DFT results

We ran DFT-r2SCAN on the point defect Ge<sub>Sn</sub><sup>0</sup> (site 3 of 6) in ordered Sn<sub>0.375</sub>Ge<sub>0.4375</sub>Si<sub>0.1875</sub> [Pm] (cell size N<sub>atoms</sub> = 32) and found that its mean outward shift of the defect site's first shell of neighbours is -0.128 Å and its largest shift of a host atom is 0.146 Å.